Simulation summary

Q: What does PET-OMat-S (machine-learned potential) give for Cu3Ni3Sn2 in Fmmm, no. 69?
A: The bulk modulus K is 138 GPa.

Task: estimate the PET-OMat-S (machine-learned potential) result for NbTiMn4 in F-43m, no. 216.
Answer: modulus of rigidity (Hill average) 50.12 GPa, E_Hill 137.1 GPa, elastic constant C11 229.2 GPa, elastic constant C12 143.4 GPa, elastic constant C44 55.60 GPa and VRH Poisson's ratio 0.367

Task: estimate the HISS result for CsNa2YCl6 in R3, no. 146.
Answer: mean atomic volume 30.1 Å^3/atom

Task: estimate the DFT (PBEsol) result for Ta2W4Ti in R-3m, no. 166.
Answer: elastic constant C33 384.5 GPa, elastic constant C44 80.62 GPa, VRH Poisson's ratio 0.351, polycrystalline longitudinal sound velocity 4.660 km s⁻¹, vt (polycrystal) 2.231 km s⁻¹ and Debye temperature from elastic constants 295.5 K

Task: estimate the MACE-MPA-0 (machine-learned potential) result for Zr4TeS3 in Pmm2.
Answer: Debye temperature from elastic constants 417.7 K

Task: estimate the r2SCAN meta-GGA result for SnHfF6 in Fm-3m, no. 225.
Answer: formation energy per atom -3.44 eV per atom

Q: What does HSE06 hybrid DFT give for Rb2AuCuSe2 in C2/m, no. 12 (remark: without LO-TO splitting)?
A: The highest Γ-point phonon frequency is 304 cm-1.

Q: What does r2SCAN meta-GGA give for Mo7Ir in Pm-3, no. 200 (remark: doubtful)?
A: The D(E) averaged from about 0.2 eV below to about 0.2 eV above EF is 0.685 states/eV per atom.

Q: What does PET-OMat-S (machine-learned potential) give for Mg3Mn3Se4Te2 in P3m1, no. 156 (remark: not the ground state)?
A: The modulus of rigidity (Hill average) is 12.06 GPa, the E_Hill is 32.96 GPa, the elastic constant C11 is 59.55 GPa, the elastic constant C12 is 31.64 GPa, the elastic constant C13 is 30.45 GPa and the elastic constant C33 is 67.38 GPa.

Q: What does vdW-DF2 give for Ba2NH in P-3m1, no. 164 (remark: without LO-TO splitting)?
A: The highest Γ-point phonon frequency is 655 cm-1.

Task: estimate the DFT-LDA result for HfSi2GeS8 in Cmm2, no. 35.
Answer: D(E) averaged from about 0.4 eV below to about 0.4 eV above EF 0.250 states/eV per atom

Task: estimate the DFT-LDA result for PbWF6 in P312, no. 149 (remark: doubtful: it relaxed to a cell whose proportions differ from the given one's by over 8%).
Answer: mean atomic volume 15.5 Å^3/atom